DFT results

crystal, symmetry, theory, remark, ΔE_mix vs. P6/mmm FeSn and P6/mmm RuSn [meV/atom]
Sn6Ru5Fe, "C2/m, #12", DFT (r2SCAN), doubtful: it includes the strain energy of another functional's geometry, -65.29